1. FeInO₃ (R3̄): r²SCAN+U shifted to the HSE06 gap refractive index extrapolated to infinite wavelength 2.13, electronic contribution to the dielectric constant 4.53, refractive index n (λ = 589 nm) 2.21, long-wavelength Δn 0.056, refractive-index anisotropy at 589 nm 0.061, Abbe number 19
2. ScNpBr₆ (C2/m): r²SCAN+rVV10 shifted to the HSE06 gap refractive index extrapolated to infinite wavelength 1.97, electronic contribution to the dielectric constant 3.88, refractive index n (λ = 589 nm) 2.05, long-wavelength Δn 0.127, refractive-index anisotropy at 589 nm 0.187, Abbe number 13
3. TiP₂Se₆ (R3): r²SCAN+rVV10 shifted to the HSE06 gap refractive index extrapolated to infinite wavelength 2.99, electronic contribution to the dielectric constant 8.95, refractive index n (λ = 589 nm) 4.00, long-wavelength Δn 0.388, refractive-index anisotropy at 589 nm 0.691, direct-transition absorption onset at α = 1 × 10⁴ cm⁻¹ 2.00 eV
4. Ba₂HfZrN₄ (P4mm): r²SCAN shifted to the HSE06 gap refractive index extrapolated to infinite wavelength 2.51, electronic contribution to the dielectric constant 6.30, refractive index n (λ = 589 nm) 2.77, long-wavelength Δn 0.131, refractive-index anisotropy at 589 nm 0.024, direct-transition absorption onset at α = 1 × 10⁴ cm⁻¹ 2.19 eV
5. layered antiperovskite Li₇O₂Br₃: r²SCAN shifted to the HSE06 gap refractive index extrapolated to infinite wavelength 1.80, electronic contribution to the dielectric constant 3.24, refractive index n (λ = 589 nm) 1.83, long-wavelength Δn 0.002, refractive-index anisotropy at 589 nm 0.002, Abbe number 39
6. CuHF₃ (P2₁/c): r²SCAN shifted to the HSE06 gap refractive index extrapolated to infinite wavelength 1.48, electronic contribution to the dielectric constant 2.20, refractive index n (λ = 589 nm) 1.49, long-wavelength Δn 0.074, refractive-index anisotropy at 589 nm 0.083, Abbe number 54
7. Mg₃₀TiVO₃₂ (P4/mmm): r²SCAN+U shifted to the HSE06 gap refractive index extrapolated to infinite wavelength 1.75, electronic contribution to the dielectric constant 3.05, refractive index n (λ = 589 nm) 1.77, long-wavelength Δn 0.016, refractive-index anisotropy at 589 nm 0.023, direct-transition absorption onset at α = 1 × 10⁴ cm⁻¹ 3.73 eV
8. Ba₂Be₂UO₆ (R3̄m): r²SCAN+U shifted to the HSE06 gap refractive index extrapolated to infinite wavelength 1.92, electronic contribution to the dielectric constant 3.69, refractive index n (λ = 589 nm) 1.96, long-wavelength Δn 0.013, refractive-index anisotropy at 589 nm 0.014, direct-transition absorption onset at α = 1 × 10⁴ cm⁻¹ 2.94 eV
9. BAsO₃ (P2₁/c): r²SCAN+rVV10 shifted to the HSE06 gap refractive index extrapolated to infinite wavelength 1.79, electronic contribution to the dielectric constant 3.22, refractive index n (λ = 589 nm) 1.82, long-wavelength Δn 0.085, refractive-index anisotropy at 589 nm 0.092, Abbe number 41
10. Sr₂GdCu₂GaO₇ (Ima2): r²SCAN shifted to the HSE06 gap refractive index extrapolated to infinite wavelength 2.12, electronic contribution to the dielectric constant 4.51, refractive index n (λ = 589 nm) 2.25, long-wavelength Δn 0.310, refractive-index anisotropy at 589 nm 0.438, Abbe number 9.8
11. CaZnAsI (R3̄m): r²SCAN+rVV10 shifted to the HSE06 gap refractive index extrapolated to infinite wavelength 2.62, electronic contribution to the dielectric constant 6.84, refractive index n (λ = 589 nm) 2.95, long-wavelength Δn 0.123, refractive-index anisotropy at 589 nm 0.324, direct-transition absorption onset at α = 1 × 10⁴ cm⁻¹ 2.22 eV
12. CsLiHgBr4 (P21/m): r²SCAN+rVV10 shifted to the HSE06 gap refractive index extrapolated to infinite wavelength 1.88, electronic contribution to the dielectric constant 3.52, refractive index n (λ = 589 nm) 1.94, long-wavelength Δn 0.148, refractive-index anisotropy at 589 nm 0.172, Abbe number 17